Simulation summary

r2SCAN run on scheelite lutetium niobate, -0.5% isotropic strain within the (001) plane finished: lattice parameter along the a axis = 5.109 Å, lattice parameter c = 10.85 Å, density = 7.783 g/cm^3, average nearest-neighbour interatomic distance = 1.941 Å, minimum first-shell coordination distance d_min of Lu = 2.274 Å, maximum distance from Lu to its first-shell neighbors = 2.340 Å
HSE06 run on YLu3Zr2P6 (space group Amm2), -1.5% biaxial strain in the (010) plane finished: volume = 19.7 Å^3/atom
HSE06 run on LaBiO2S (space group P21/m, monoclinic) finished: density = 6.770 g/cm^3, average nearest-neighbour interatomic distance = 2.410 Å, lattice parameter along the a axis = 6.616 Å, b-axis lattice constant = 4.077 Å, lattice parameter c = 7.765 Å, lattice angle β of the conventional cell = 105.2 deg
PBEsol run on TiV2WN4 (space group P3m1, trigonal), in the TiTa2WN4 lattice finished: near-Fermi-level density of states (DOS, window half-width ≈ 0.2 eV) = 0.330 states/eV per atom